According to HSE06 ΔSCF on r2SCAN+rVV10 geometries, a surface O atom (bonded to H and Si, and to Si of the adsorbate; 3.2 Å below the adsorbate-free surface's top heavy atom) beside intact adsorbed SiF2 on SiO2(101) (α-cristobalite, OSiMe3: 2.4 nm⁻², OH: 2.4 nm⁻²) (coverage 0.61 per nm²) (remark: its lab check passed, but had no case like this; one of several forms of this termination; at best metastable, as a reacted form is lower) has a binding energy E_b of the oxygen 1s level with respect to the vacuum level of the surface without adsorbates (calibrated to one measured line) of 538.91 eV and an O 1s binding energy shift relative to the substrate peak of 1.68 eV.
According to PBEsol ΔSCF on r2SCAN+rVV10 geometries, a surface O atom (bonded to 2 Hf, and to Si of the adsorbate; level with the adsorbate-free surface's top heavy atom) beside intact adsorbed SiH3(NiPr2) on bare (-111) surface of monoclinic HfO2 (coverage 0.76 per nm²) (remark: its lab check passed, but had no case like this; at best metastable, as a reacted form is lower) has a binding energy E_b of the oxygen 1s level with respect to the vacuum level of the surface without adsorbates (calibrated to one measured line) of 535.36 eV and an O 1s binding energy shift relative to the substrate peak of -0.29 eV.